DFT (PBEsol) predicts that the band of the bend of OH bonded to Si (the higher in wavenumber of 2 such; one mode per cell) at the reacting site after the step O-H* + O-Hf(OH)3* → (O)2Hf(OH)2* + H2O (earlier: HfCl4 binds at O-H and loses Cl as HCl, then H2O replaces the grafted group's Cl with OH, releasing HCl (three times)) on amorphous SiO2 with 4.1 OH/nm² (in-plane cell area of 1.5 nm²) (remark: not checked against measurements; one small patch, and a learned potential made the glass; the product may have lower forms) has an out-of-plane IR intensity per cell of 0.1 km/mol.